## 4H-SiC channel with an a-Hf2Nb2O9 dielectric
r²SCAN with hybrid band edges results
remark: a learned potential made the glass; this method failed a lab check: barrier for electrons
conduction band offset (Hf2Nb2O9 relative to 4H-SiC): 0.10 eV

## crystalline Nb3AlN4 on amorphous ZrO2
r2SCAN results
remark: a learned potential made the glass
vacuum work function of the electrode cleaved from the insulator: 2.810 eV
unrelaxed work of separation: 2.316 J/m2

## Al3Mg on an a-HfO2 substrate
r2SCAN results
remark: a learned potential made the glass
vacuum work function of the electrode cleaved from the insulator: 3.795 eV
unrelaxed work of separation: 1.942 J/m2

## Mg2Au in contact with 3C-SiC (100)
r2SCAN results
γ_int: 1.90 J/m2

## P4/mbm Ta3B2(100) on Pnma Sb2Se3(100)
r²SCAN+rVV10 with HSE06 band edges results
remark: this method failed a lab check: a barrier's change between two metals on one substrate
Schottky barrier Φ_n: 1.00 eV
Schottky barrier Φ_p: 0.34 eV

## AlInN2 (010) (Pmc21) [wurtzite (10-10)]/NaBiO3 (0001) (R-3) heterointerface
r²SCAN+rVV10 with HSE06 band edges results
barrier height for holes going from AlInN2 to NaBiO3: 1.88 eV
barrier height for electrons going from NaBiO3 to AlInN2: 1.76 eV

## AlInP2 (100) (P-4m2) [zincblende (110)] covered by MgTe2 (110) (Pa-3)
r²SCAN+rVV10 results
interfacial work of separation: 0.68 J/m2
shortest interfacial contact distance: 2.66 Å
interfacial dipole shift: -0.40 eV

## TaO2 (100) (P42/mnm) covered by WSi2 (101) (I4/mmm)
r²SCAN+rVV10 results
interfacial work of separation: 1.44 J/m2
shortest interfacial contact distance: 1.69 Å
V_CPD: 0.72 eV

## crystalline HfTaN2 on amorphous HfO2 with 2 O/nm² between them
r²SCAN with HSE06 band edges results
remark: a learned potential made the glass; doubtful
Schottky barrier Φ_p: 3.173 eV

## crystalline WN on an a-Al2O3 substrate, interfacial oxygen 4.5 nm⁻²
r2SCAN results
remark: a learned potential made the glass; this method failed its lab check
metal gate effective work function: 5.044 eV

## Ge channel with an a-Si0.6Al0.4O1.8 dielectric
r²SCAN with hybrid band edges, after melting in r²SCAN results
remark: this method failed its lab check
conduction band offset (Si0.6Al0.4O1.8 relative to Ge): 4.176 eV
valence band offset (hole barrier): 3.915 eV

## Pnma TiB(001) on Fd-3m CoCr2O4(100)
r²SCAN+rVV10 results
shortest interfacial contact distance: 2.00 Å
interfacial dipole shift: -1.59 eV